First-principles data

1. ZrTi₂GeO₈ (I4̄), constrained to the Hf₂ZrGeO₈ lattice: MACE-MPA-0 (machine-learned potential) lowest optical phonon at the zone centre (negative if imaginary) 30.44 cm⁻¹
2. KNbO3 (Amm2), +3.38% shear strain between [001] and [100]: r2SCAN+D3(BJ)-ATM lowest optical phonon at the zone centre (negative if imaginary) 157.3 cm⁻¹, mean electronic relative permittivity 4.892, long-wavelength refractive index (mean over directions) 2.212; vs measured: unstrained KNbO3 (Amm2): electronic permittivity 4.69, refractive index 2.3
3. GaAl₃P₃N (Pmm2): GFN1-xTB (tight binding) lowest optical phonon at the zone centre (negative if imaginary) 85.66 cm⁻¹
4. KInTe₂ (I4̄m2): GGA-PBEsol lowest optical phonon at the zone centre (negative if imaginary) 50.42 cm⁻¹, mean lattice thermal conductivity at 300 K 1.019 W/(m K), lattice thermal conductivity across the c axis at 300 K 1.220 W/(m K), lattice thermal conductivity along the c axis at 300 K 0.617 W/(m K), mean lattice thermal conductivity at 300 K with a single isotope of each element 1.024 W/(m K)
5. Al₄CO₄ (Cmc2₁), uniaxial strain ε = +1% along [010]: r2SCAN+D3(BJ)-ATM lowest optical phonon at the zone centre (negative if imaginary) 157.0 cm⁻¹, mean electronic relative permittivity 3.136, long-wavelength refractive index (mean over directions) 1.771; vs measured: unstrained Al4CO4 (orthorhombic): refractive index 1.985 (at 589 nm, least principal value)
6. ZrTiSe₄ (P2/m): rVV10 lowest optical phonon at the zone centre (negative if imaginary) -73.34 cm⁻¹
7. PF₃ (Ama2), under an applied pressure of 1.5 GPa: HSE06+D3(BJ) lowest optical phonon at the zone centre (negative if imaginary) 55.59 cm⁻¹
8. Ca₂BeN₂ (I4/mmm), constrained to the Sr₂BeN₂ lattice: r²SCAN lowest optical phonon at the zone centre (negative if imaginary) 98.25 cm⁻¹
9. TiAg (Pmma): HSE06 lowest optical phonon at the zone centre (negative if imaginary) 85.61 cm⁻¹
10. Cd4HgS3Te2 (R3m), +4.5% shear strain between [11-20] and [1-100]: r²SCAN lowest optical phonon at the zone centre (negative if imaginary) 19.60 cm⁻¹
11. Sr₂ZnGa₃Al₄ (P4̄m2): PET-OMAD-S (machine-learned potential) lowest optical phonon at the zone centre (negative if imaginary) 35.92 cm⁻¹
12. In₂Ga₂Sb₃As (P3m1), (0001) in-plane biaxial strain of -3%: r²SCAN lowest optical phonon at the zone centre (negative if imaginary) 30.64 cm⁻¹
13. Os₃As₂ (P3̄m1), shear strain of +1.5% between the [0001] and [112̄0] directions: GGA-PBEsol lowest optical phonon at the zone centre (negative if imaginary) 89.74 cm⁻¹
14. GeSc₂Se₄ (R3m): r2SCAN+rVV10 lowest optical phonon at the zone centre (negative if imaginary) 29.45 cm⁻¹
15. TiAl3-type NbGa₃, uniaxial strain ε = +1.6% along [001]: GGA-PBEsol lowest optical phonon at the zone centre (negative if imaginary) 80.49 cm⁻¹, resistivity from phonons at 300 K (in the basal plane) 25.56 μΩ cm, resistivity from phonons at 300 K (along c) 24.38 μΩ cm, electron-phonon coupling constant λ 0.131, electrons' mean free path at 300 K 24.12 nm
16. Li5BrI4 (I4/mmm): PET-MAD-S 1.6 (machine-learned potential) lowest optical phonon at the zone centre (negative if imaginary) -118.2 cm⁻¹